formula, case, method, remark, energy of mixing from InSbSe2Te and InSbS2Te as such sheets [meV/atom]
In3Sb3Se4S2Te3, sheet, PET-MAD-S 1.6 (machine-learned potential), doubtful: the cell and its end members may not have kept one structure, 0.168